InGaS3 (R32) by DFT (LDA) -> mean atomic volume 19.6 Å³/atom